rev-vdW-DF2 run on H2O on (111)-oriented iridium with a preadsorbed MeCp density of 1.9 × 10¹⁴ cm⁻², 1.61 nm² cell finished: adsorbate O–H bond length = 0.98 angstrom